ZrFe4Al8 [I4/mmm] / r²SCAN / magnetization M: 0.49 μB per atom
zinc titanium nitride (ZnTi<sub>6</sub>N<sub>4</sub>) [Cmcm] / r²SCAN / magnetization M: 0.00 μB per atom
SiPN3 [Cc] / r²SCAN / magnetization M: 0.00 μB per atom
bismuth tungsten oxide (BiWO<sub>4</sub>) [Cmcm] / r2SCAN+rVV10 / magnetization M: 0.00 μB per atom
Ti6GaC [R-3] / r²SCAN (remark: the magnetic order is undecided) / magnetization M: 0.13 μB per atom
FeAl<sub>4</sub> intermetallic [Im-3m] / r²SCAN / magnetization M: 0.38 μB per atom
MnBe2Si [R3m] / r²SCAN / magnetization M: 0.00 μB per atom
magnesium aluminum arsenide (MgAl<sub>2</sub>As<sub>2</sub>) [R-3m] / r²SCAN / magnetization M: 0.00 μB per atom